MS0 gives Cu2ScYO2TeSe [Imm2, no. 44] an electron effective mass of 1.33 electron masses. PBEsol+D3(BJ) predicts that LiNaK2Te2 [P-4m2, no. 115] has a calculated widest gap near the Fermi level of 2.135 eV and a calculated gap between filled and empty levels of 2.135 eV.